DFT results

We ran DFT (r2SCAN) on CaLaPdZn2 [Imm2] and found that its longest La–X distance (X = first-shell neighbor) is 3.835 Å.
We ran hybrid DFT (HSE06) on AlLaSSe [Pm, no. 6] (+0.8% biaxial strain in the (001) plane) and found that its longest La–X distance (X = first-shell neighbor) is 3.187 Å.
When Ag3AuLa2 [Pmm2, no. 25] is calculated with DFT (r2SCAN), the longest La–X distance (X = first-shell neighbor) is 3.715 Å.
When orthorhombic perovskite LaO3Y is calculated with DFT (r2SCAN), the longest La–X distance (X = first-shell neighbor) is 2.791 Å.
When Ba2BiLaO6 [C2/m, no. 12] (-4.5% uniaxial strain along [010]) is calculated with hybrid DFT (HSE06), the longest La–X distance (X = first-shell neighbor) is 2.400 Å and the mean ε_trans is 1.334 %.
When Cu3GeLa4 [Pmm2, no. 25] (+0.8% biaxial strain in the (001) plane) is calculated with DFT (PBEsol), the longest La–X distance (X = first-shell neighbor) is 3.149 Å and the lattice strain Δd/d0 of the (001) planes is -1.276 %.
When K2Li4LaAcAs4 [C2/m] (+1% biaxial strain in the (001) plane) is calculated with DFT (r2SCAN), the longest La–X distance (X = first-shell neighbor) is 3.414 Å and the lattice strain Δd/d0 of the (001) planes is -0.460 %.
When AuLaS2 [P2_1/m, no. 11] (+2.4% uniaxial strain along [100]) is calculated with DFT (PBEsol), the longest La–X distance (X = first-shell neighbor) is 2.894 Å and the mean ε_trans is -0.649 %.
When AuLaSe2 [Pnnm, no. 58] (-1.5% biaxial strain in the (010) plane) is calculated with hybrid DFT (HSE06), the longest La–X distance (X = first-shell neighbor) is 3.055 Å and the lattice strain Δd/d0 of the (010) planes is 1.927 %.
We ran DFT (r2SCAN) on orthorhombic LaO4Ta and found that its longest La–X distance (X = first-shell neighbor) is 2.927 Å.
When Ba2LaTaO6 [C2/m] (at 10 GPa) is calculated with hybrid DFT (HSE06), the longest La–X distance (X = first-shell neighbor) is 2.333 Å and the volume change is -6.423 %.
We ran DFT (r2SCAN) on CeGa6Ir2La [Amm2, no. 38] (-1% biaxial strain in the (001) plane) and found that its longest La–X distance (X = first-shell neighbor) is 3.456 Å and its lattice strain Δd/d0 of the (001) planes is 1.102 %.